Simulation summary

* ordered PbSe0.5Te0.5 in R-3m, rhombohedral, neutral Se-site vacancy, simulation box of 32 atoms: PBE mean radial shift ⟨Δr⟩ of the defect's first neighbours (negative if inward) -0.062 Å, largest displacement of a host atom 0.088 Å
* ordered Sb2S1.5Te1.5, neutral Te-site vacancy (6-fold site) in a sheet, simulation box of 20 atoms: r²SCAN+D3(BJ) electron affinity χ 4.5 eV
* ThCr2Si2-type SrCo2P2(101) surface, 3.5-Å-thick slab: PBEsol (remark: doubtful) DOS within ~0.2 eV of E_F 0.709 states/eV per atom, spin polarization near the Fermi level -43.92 %
* ordered W0.25Mo0.75SeTe in P3m1, trigonal, Bi-on-Te substitution (site 1 of 4), on 1 of 16 sublattice sites: rev-vdW-DF2 unit-cell parameter a 3.419 Å, c 27.03 Å, average distance from the dopant site to its 3 nearest neighbors 2.888 Å, relative change in mean atomic volume -0.178 %
* NaAuCu2Hg2I8 in F222: HSE06 computed energy band gap 1.5 eV
* FeB(110) surface in I41/amd, tetragonal, 4.1-Å-thick slab: PBEsol WF 5.3 eV [experiment: FeB (Pnma): work function = 3.6 eV]
* GeSiN2O(010) surface in Cm, monoclinic, 9.0-Å-thick slab: PBE+D3(BJ) (remark: doubtful: it includes the strain energy of another functional's geometry) specific surface energy 2.0 J/m²
* ordered Ge1.5Si1.5N4 in P-6, hexagonal, neutral H interstitial defect, simulation box of 28 atoms: LDA computed maximum gap around the Fermi energy 3.347 eV, computed E_gap (HOMO-LUMO) 0.000 eV